{"formula": "PtPd2NiSi4", "sg": "Pm", "case": "+2% biaxial strain in the (001) plane, other dimensions held", "xc": "GGA-PBEsol", "DOS near EF (about ±0.2 eV) [states/eV per atom]": 0.270}
{"formula": "trigonal GaAlPAs", "sg": "P3m1", "case": "+1% biaxial strain in the (0001) plane", "xc": "HSE06@PBE", "computed band gap [eV]": 1.8}
{"formula": "trigonal ScGe₂SbTe₅", "sg": "P3m1", "xc": "SCAN", "remark": "doubtful: it includes the strain energy of another functional's geometry", "E_form [eV atom⁻¹]": -0.4}
{"formula": "orthorhombic ordered Cd₀.₅Hg₀.₅S", "sg": "Pmm2", "case": "-3% biaxial strain in the (100) plane, other dimensions held", "xc": "GGA-PBE", "strain energy per atom [meV atom⁻¹]": 19.63, "avg. in-plane stress (+ = tension) [GPa]": -3.983}